crystal, symmetry, theory, remark, enthalpy of formation [eV atom⁻¹]
ZrNi2Sn, P63/mmc, SevenNet-l3i5 (machine-learned potential), -, -0.54
NaTaI6, C2/m, r2SCAN+D3(BJ), -, -1.00
AuZn5, "P4/mmm, no. 123", PET-MAD-S 1.6 (machine-learned potential), -, -0.04
RhTaTi2, "Ama2, no. 40", DFT (LDA), doubtful: it includes the strain energy of another functional's geometry, -0.41
Nb2PtSe6, "C2/m, no. 12", MS1, doubtful: it includes the strain energy of another functional's geometry, -0.62
CoPt3Si4Y2, "P-4m2, no. 115", DFT-PBEsol, -, -1.08
MgNiO2, "P4/mmm, no. 123", WC, doubtful: it includes the strain energy of another functional's geometry, -1.84
Au4In3Sn3, "P2/c, no. 13", DFT-HSE06, -, -0.10
Nb2Sn3Se10, C2/m, r2SCAN+rVV10, -, -0.61
Ag2CaLi2P2, "R-3m, no. 166", PET-OMAD-S (machine-learned potential), -, -0.65
AsRh3Zn2, "P-3m1, no. 164", RPA@r2SCAN, -, -0.46
AlMg4Se5, "I4/mmm, no. 139", DFT-PBEsol, -, -1.10
Cu2F4Li, "Fd-3m, no. 227", DFT (LDA), -, -1.96
CoIr4Pd3Sr8, "R3m, no. 160", DFT-r2SCAN, -, -0.31
Ba2CaO3, "P-3m1, no. 164", DFT-r2SCAN, -, -2.87
AgCr4MnSe8, F-43m, PET-OMat-S (machine-learned potential), -, -0.49
C16H16N2O4, P-1, rVV10, -, -0.29
Cu5Si, C2/m, DFT-r2SCAN, -, -0.04
MoSSe3Sn, "Pm, no. 6", rVV10, -, -0.36
CdCu2GeTe4, "I-42m, no. 121", DFT (LDA), doubtful: it includes the strain energy of another functional's geometry, -0.12
ordered Hf0.5Zr0.5OSe, "Pmm2, no. 25", MACE-MPA-0 (machine-learned potential), -, -2.18
CoRh4, I4/m, DFT-PBEsol, -, 0.04
CoGe2NiSi2Zr4, "Cm, no. 8", BEEF-vdW, doubtful: it includes the strain energy of another functional's geometry, -0.83
Al3Cu2Pt, "P4/mmm, no. 123", LAK, doubtful: it includes the strain energy of another functional's geometry, -0.45
Au4Hg2Y, "I4/mmm, no. 139", DFT-r2SCAN, -, -0.33
ordered Sn0.25Ge0.75, "P3m1, no. 156", PET-OMAD-S (machine-learned potential), -, 0.07
AlCoCu, "Imma, no. 74", DFT-PBEsol, -, -0.09
AuCu7In, "Imm2, no. 44", DFT-r2SCAN, -, -0.01
Ga2Mn2Sm, "I4/mmm, no. 139", DFT-r2SCAN, not the ground state, -0.35
CoRbS2, "R-3m, no. 166", WC, doubtful: it includes the strain energy of another functional's geometry, -0.70
CoRu3W, "Cm, no. 8", DFT-PBEsol, -, 0.06
Nb5W4Co, P4/mmm, SevenNet-l3i5 (machine-learned potential), -, -0.07